Calculated properties

r²SCAN+U run on Ni(ClO3)2 (No. 4) finished: incompressibility = 29 GPa
DFT (r2SCAN) run on Mo3Tc2Si3 (No. 69) finished: incompressibility = 262 GPa
r²SCAN, from the optical spectrum run on NaAl4W3Re4O27 (No. 7) finished: free-carrier plasma energy = 3.48 eV
r²SCAN+rVV10 run on Y4BiPdTe3 (R3m) finished: incompressibility = 71 GPa
DFT (r2SCAN) run on Hf5TaMo4Re2 (No. 38) finished: ρ_calc = 13.75 g/cm^3, energy relative to the most stable decomposition products = 38 meV/atom, cohesive energy = 6.66 eV atom⁻¹, total density of states (TDOS) at EF = 0.53 per eV per atom
the Bethe-Salpeter equation (on r²SCAN's bands) run on SbOCl2 (No. 8) finished: BSE-calculated electron–hole binding energy of the lowest-lying spin-singlet exciton = 0.394 eV, singlet–triplet energy gap ΔEST = 99.9 meV, polarization-maximized oscillator strength of the lowest bright excitonic transition = 13.5 per nm³, total oscillator strength f_tot of the first bright exciton = 4.51 per nm³, offset above S1 of the lowest singlet exciton that is not optically dark = 0.000 meV, energy offset ΔE of the lowest optically bright exciton from the lowest singlet state = 0.000 meV
strained cells' stresses (r²SCAN) run on PaCoGe (Pnma) finished: AMSET input longitudinal modulus = 197 GPa
r²SCAN+rVV10 run on ordered Hg0.4Zn0.6Se (No. 5) finished: heat of formation = -0.6 eV atom⁻¹
perturbation theory (r²SCAN) run on CsSnAs (No. 186), temperature: 600, bands: hse06, carriers: holes, doping: 19 finished: ε∞ (AMSET input) = 9.2
r²SCAN's bands fitted to HSE06's (with spin-orbit coupling) run on AuSbTe (No. 15), temperature: 300, bands: hse06, carriers: holes, doping: 19 finished: energy gap Eg of the band structure used, at the HSE06+SOC level = 0.40 eV
DFT (r2SCAN) run on LaFe6Ni2TlSb24 (No. 148) finished: atomic volume = 23 Å3/atom
DFT (r2SCAN) run on Nb2N3 (No. 62) finished: atomic volume = 10 Å3/atom